Calculated properties

[r2SCAN on HSE06 geometries] wurtzite gallium nitride, Ga-site Cd adjacent to Ga-site Zn, charge -1, spin 1/2, about C1 symmetry, nucleus: Ga with 4 N at 1.92 to 1.95 Å, 3.54 Å from the atom with the most spin (remark: the isotropic part lacks core polarization; in a test radical the isotropic part was over 25% off the all-electron value): ⁶⁹Ga isotropic hyperfine coupling = -23.1 MHz, ⁶⁹Ga anisotropic hyperfine parameter b (A∥ = a + 2b) = 0.44 MHz